Computed values

SevenNet-0 (machine-learned potential) run on GeSiO4 (I-4), Al substituting for Ge, 1 in 5 finished: substitution energy = -1.87 eV
SOGGA run on Hf2ZrTiN4 (P3m1, trigonal), (11-20)-oriented surface, 7.7-Å-thick slab finished: density of states within about 0.2 eV of the Fermi level = 0.552 states/eV per atom